DFT results

Task: estimate the PET-MAD, in a cluster expansion on structures that the potential relaxed and DFT didn't result for orthorhombic ZnMg4Sr in Cmcm, No. 63 (pair: Mg Zn).
Answer: antisite fraction at 1000 K from an MLIP-based cluster expansion 11.7 % and energy of ordering from the cluster expansion of a machine-learned force field 58 meV per atom

Task: estimate the PET-MAD, in a cluster expansion on structures that the potential relaxed and DFT didn't result for hexagonal Be2Th3Si3H in P-62m, No. 189 (pair: Be Si).
Answer: antisite fraction at 1000 K from an MLIP-based cluster expansion 0.0 % and energy of ordering from the cluster expansion of a machine-learned force field 140 meV per atom